crystal  symmetry  system  method  remark  defect formation enthalpy ΔHf [eV]
tetragonal Ru2Rh3CoAl6  I4/mmm, no. 139  neutral antisite Ru on the Al sublattice (Ru(Al)) (next to 2 Co, 4 Rh and 2 Ru), relative to the pure elements, supercell of 24 atoms  MACE-MPA-0 (machine-learned potential)  -  3.09
tetragonal MgTiZn6  P4/mmm, no. 123  neutral antisite Zn on the Mg sublattice (Zn(Mg)), relative to the pure elements, supercell of 32 atoms  DFT-PBEsol  -  0.32
triclinic TiMo2NbC4  P-1, no. 2  neutral Nb vacancy (V(Nb)), relative to the pure elements, supercell of 32 atoms  DFT-PBEsol  -  4.65
cubic Fr2WF6  Fm-3m, no. 225  neutral Fr vacancy (V(Fr)), relative to the pure elements, supercell of 36 atoms  DFT-PBEsol  -  1.42
orthorhombic HfPd6Zn5  Cmmm, no. 65  neutral Pd vacancy (V(Pd)) (next to 2 Hf, 4 Pd and 6 Zn), relative to the pure elements, supercell of 36 atoms  PET-MAD-S 1.6 (machine-learned potential)  -  1.98
La2Pd4Ge3As  P4mm  neutral La vacancy (next to 4 As, 4 Ge and 8 Pd), 30-atom cell, from the pure elements  DFT-r2SCAN  -  4.67
rhombohedral PbB2ZrO6  R-3, no. 148  neutral O vacancy (V(O)), relative to the pure elements, supercell of 30 atoms  DFT-PBEsol  -  6.09
tetragonal CsMg2Zn2As3  P-4m2, no. 115  neutral Cs vacancy (V(Cs)), relative to the pure elements, supercell of 32 atoms  r2SCAN+D3(BJ)-ATM  -  3.27
Zn7S5Se2  Imm2  neutral Se vacancy, 28-atom cell, from the pure elements  SCAN+rVV10  doubtful: it includes the strain energy of another functional's geometry  4.19
tetragonal Mn2ZnGa  P4/mmm, no. 123  neutral B in an interstitial position (B(i)), relative to the pure elements, supercell of 32 atoms  MACE-MPA-0 (machine-learned potential)  -  0.35
hexagonal Ba3Sr2Sb3  P63/mcm, no. 193  neutral antisite Ba on the Sr sublattice (Ba(Sr)), relative to the pure elements, supercell of 32 atoms  DFT-HSE06  doubtful: it includes the strain energy of another functional's geometry  -0.11
trigonal Hf2Ti3Nb3C4  P3m1, no. 156  neutral Hf vacancy (V(Hf)) (next to 6 Hf, 3 Nb and 3 Ti), relative to the pure elements, supercell of 48 atoms  DFT-PBEsol  -  2.44